isolated neutral Kr–Re diatomic system, most stable electronic state found within the spin-unrestricted approach by scalar-relativistic r2SCAN -> ⟨S²⟩ at 0.8 Å 0.75, ⟨S²⟩ at 0.9 Å 0.75, ⟨S²⟩ at 1 Å 3.76, ⟨S²⟩ at 1.1 Å 0.76, ⟨S²⟩ at 1.2 Å 0.76, ⟨S²⟩ at 1.3 Å 0.76
isolated neutral Ge–Ir diatomic system, most stable electronic state found within the spin-unrestricted approach by scalar-relativistic r2SCAN -> ⟨S²⟩ at 1.4 Å 0.76, ⟨S²⟩ at 1.5 Å 0.76, ⟨S²⟩ at 1.6 Å 0.76, ⟨S²⟩ at 1.8 Å 0.76, ⟨S²⟩ at 2 Å 0.78
isolated neutral Zn–Sb diatomic system, most stable electronic state found within the spin-unrestricted approach by scalar-relativistic r2SCAN -> ⟨S²⟩ at 2.2 Å 0.76, ⟨S²⟩ at 2.4 Å 3.76, ⟨S²⟩ at 2.6 Å 3.77
isolated neutral C–Ag diatomic system, most stable electronic state found within the spin-unrestricted approach by scalar-relativistic r2SCAN -> ⟨S²⟩ at 0.45 Å 3.76, ⟨S²⟩ at 0.5 Å 3.76, ⟨S²⟩ at 0.6 Å 0.76, ⟨S²⟩ at 0.7 Å 0.76, ⟨S²⟩ at 0.8 Å 0.76, ⟨S²⟩ at 0.9 Å 0.76
isolated neutral Ga–Ge diatomic system, most stable electronic state found within the spin-unrestricted approach by scalar-relativistic r2SCAN -> ⟨S²⟩ at 2 Å 3.75, ⟨S²⟩ at 2.2 Å 3.75
an isolated pair of neutral I and Lu atoms, lowest electronic state found, spin-unrestricted by scalar-relativistic r2SCAN -> ⟨S²⟩ at 0.4 Å 1.00, ⟨S²⟩ at 0.45 Å 2.00, ⟨S²⟩ at 0.5 Å 0.00, ⟨S²⟩ at 0.6 Å 0.00, ⟨S²⟩ at 0.7 Å 0.00, ⟨S²⟩ at 0.8 Å 0.00